Within rev-vdW-DF2, Mo(C$_{6}$H$_{6}$)$_{2}$ adsorbed on the Mo(321) surface precovered with 10.8 × 10^14 O atoms/cm² (slab cell with a surface area of 1.67 nm²) (remark: includes a transfer of charge that depends on the cell, and is probably overstated; an adsorbed state may be short-lived; it may split as it lands) is found to have a longest Mo-C bond length within the adsorbate of 2.28 Å and a C-C bond length within the adsorbate of 1.42 Å.